| Compound | Symmetry | System | Theory | Remark | Surface formation energy [J/m^2] |
|---|---|---|---|---|---|
| CoPtCu4 | P-3m1 | (10-10) face, slab thickness = 4.5 Å | hybrid DFT (HSE06) | doubtful: it includes the strain energy of another functional's geometry | 1.6 |
| Co3Ga | I4/mmm | (100) face, slab thickness = 7.2 Å | DFT (PBEsol) | - | 2.4 |
| Co3Ni | Pm-3m | (111) face, slab thickness = 8.0 Å | mBEEF | doubtful: it includes the strain energy of another functional's geometry | 2.3 |
| V4NiGa | Cmmm | (100) surface, 5.9 Å film | hybrid DFT (HSE06) | doubtful: it includes the strain energy of another functional's geometry | 2.6 |
| ZrFeRhGa | F-43m | (110) face, slab thickness = 6.5 Å | MACE-MPA-0 (machine-learned potential) | - | 1.6 |
| Ca2Ni | Cmcm | (001) face, slab thickness = 11.9 Å | hybrid DFT (HSE06) | doubtful: it includes the strain energy of another functional's geometry | 0.6 |
| CoPdNi2 | I-4m2 | (100) face, slab thickness = 7.1 Å | rMS-RPBEl | doubtful: it includes the strain energy of another functional's geometry | 2.0 |
| V3Mo3Sb2 | R32 | (10-10) surface, 6.1 Å film | DFT (LDA) | doubtful: it includes the strain energy of another functional's geometry | 2.5 |